| Compound | Theory | net change in energy since the start [eV] |
|---|---|---|
| Si: silicon with 1 B and 1 F added, and 3 Si removed, in charge state −1, structure 2e35a1 | PBEsol | -0.28 |